Relaxed structures from a DFT study of the reaction AlCl3(g) → AlCl2* + Cl* (dissociative adsorption) at the two atoms of one dimer (bare Si and bare Si) on otherwise H-covered 3C-SiC(001)-2×1

They can include metastable forms and reference structures, such as a clean host or a free molecule. Learned potentials proposed many of the starting structures, and made any amorphous part.

A slab (AlC48Cl3H30Si64), relaxed in r2SCAN+rVV10 with the first 48 atoms held:
146
Lattice="12.311 0 0 0 12.311 0 0 0 25" pbc="T T F"
H 1.539 1.739 6
H 4.617 1.739 6
H 7.694 1.739 6
H 10.772 1.739 6
H 1.539 4.416 6
H 4.617 4.416 6
H 7.694 4.416 6
H 10.772 4.416 6
H 1.539 7.895 6
H 4.617 7.895 6
H 7.694 7.895 6
H 10.772 7.895 6
H 1.539 10.572 6
H 4.617 10.572 6
H 7.694 10.572 6
H 10.772 10.572 6
Si 1.539 1.21 7.393
Si 4.617 1.21 7.393
Si 7.694 1.21 7.393
Si 10.772 1.21 7.393
Si 1.539 4.946 7.393
Si 4.617 4.946 7.393
Si 7.694 4.946 7.393
Si 10.772 4.946 7.393
Si 1.539 7.365 7.393
Si 4.617 7.365 7.393
Si 7.694 7.365 7.393
Si 10.772 7.365 7.393
Si 1.539 11.101 7.393
Si 4.617 11.101 7.393
Si 7.694 11.101 7.393
Si 10.772 11.101 7.393
C 0 1.539 8.399
C 3.078 1.539 8.399
C 6.156 1.539 8.399
C 9.233 1.539 8.399
C 0 4.617 8.399
C 3.078 4.617 8.399
C 6.156 4.617 8.399
C 9.233 4.617 8.399
C 0 7.694 8.399
C 3.078 7.694 8.399
C 6.156 7.694 8.399
C 9.233 7.694 8.399
C 0 10.772 8.399
C 3.078 10.772 8.399
C 6.156 10.772 8.399
C 9.233 10.772 8.399
Si 3.09 0 9.527
Si 6.142 0 9.524
Si 9.246 0 9.525
Si 12.301 0 9.525
Si 3.088 3.077 9.456
Si 6.143 3.078 9.457
Si 9.245 3.078 9.457
Si 12.3 3.077 9.455
Si 3.09 6.155 9.526
Si 6.145 6.156 9.53
Si 9.247 6.156 9.53
Si 12.299 6.155 9.526
Si 3.088 9.234 9.456
Si 6.143 9.233 9.457
Si 9.244 9.233 9.457
Si 12.3 9.234 9.455
C 1.538 3.077 10.533
C 7.691 3.081 10.536
C 1.538 9.234 10.533
C 7.691 9.23 10.536
C 1.539 0 10.576
C 4.617 0 10.628
C 7.692 0 10.566
C 10.775 0 10.622
C 4.615 3.077 10.586
C 10.773 3.077 10.584
C 1.539 6.156 10.574
C 4.618 6.156 10.632
C 7.696 6.156 10.587
C 10.774 6.155 10.63
C 4.615 9.234 10.586
C 10.773 9.234 10.584
Si 7.694 1.548 11.616
Si 1.538 1.552 11.625
Si 1.537 4.603 11.621
Si 7.707 4.602 11.635
Si 1.538 7.708 11.621
Si 7.707 7.709 11.635
Si 1.538 10.759 11.625
Si 7.693 10.763 11.616
Si 10.773 1.549 11.713
Si 4.617 1.55 11.719
Si 4.606 4.6 11.717
Si 10.779 4.6 11.717
Si 4.606 7.711 11.717
Si 10.779 7.711 11.717
Si 4.617 10.761 11.719
Si 10.773 10.762 11.713
C 9.211 1.537 12.74
C 9.211 10.774 12.74
C 0.019 1.546 12.76
C 3.058 1.545 12.76
C 6.179 1.544 12.756
C 0.024 4.61 12.759
C 3.052 4.61 12.758
C 6.16 4.597 12.777
C 9.228 4.597 12.766
C 0.024 7.701 12.759
C 3.052 7.701 12.758
C 6.16 7.714 12.777
C 9.229 7.715 12.766
C 0.019 10.765 12.76
C 3.058 10.765 12.759
C 6.179 10.767 12.756
Si 6.584 6.156 13.686
Si 0.347 0 13.792
Si 2.729 0 13.791
Si 6.508 0 13.788
Si 8.889 0 13.78
Si 0.349 3.077 13.809
Si 2.729 3.077 13.807
Si 6.517 3.058 13.822
Si 8.906 3.056 13.802
Si 0.339 6.156 13.789
Si 2.727 6.155 13.786
Si 8.927 6.155 13.816
Si 0.349 9.234 13.809
Si 2.729 9.234 13.807
Si 6.517 9.253 13.821
Si 8.906 9.255 13.802
H 3.441 0 15.094
H 5.796 0 15.09
H 9.608 -0.001 15.078
H 11.951 0.001 15.096
H 5.795 3.037 15.115
H 9.662 3.017 15.07
H 3.454 3.085 15.103
H 11.95 3.085 15.112
H 3.455 6.156 15.079
H 11.911 6.156 15.082
H 3.454 9.225 15.103
H 11.949 9.225 15.111
H 5.794 9.274 15.114
H 9.662 9.295 15.07
Cl 6.094 6.157 15.794
Al 8.622 6.156 16.258
Cl 8.755 4.386 17.387
Cl 8.761 7.924 17.388
